Simulation summary

Sn4O(PO4)2 in P21/c by DFT-r2SCAN -> number of electrons in occupied 5s states per Sn atom 1.6, occupied Sn 5s band centre relative to the VBM -3.66 eV, number of electrons in occupied 5p states per Sn atom 1.1, occupied Sn 5p band centre relative to the VBM -3.24 eV, number of electrons in occupied 3p states per P atom 1.1, occupied P 3p band centre relative to the VBM -6.21 eV
Cr3PdP4 in Pm by DFT-r2SCAN -> number of electrons in occupied 3d states per Cr atom 5.1, occupied Cr 3d band center relative to the Fermi level -2.47 eV, number of electrons in occupied 4d states per Pd atom 9.1, occupied Pd 4d band center relative to the Fermi level -4.21 eV, number of electrons in occupied 3p states per P atom 3.6, occupied P 3p band center relative to the Fermi level -4.21 eV